crystal & space group & system & functional & remark & quadrupole coupling eQVzz/h of ⁷³Ge [MHz] & net spin on the atom (in its Voronoi cell) [electrons] \\
\hline
rutile GeO2 & P42/mnm & Os on Ge's site, charge +1, spin 3/2, about D2h symmetry, nucleus: Ge with 6 O at 1.84 to 1.91 Å, 2.94 Å from the atom with the most spin, mean of 2 alike & r²SCAN on HSE06 geometries & the ground state is unsure & 13.5 & 0.016 \\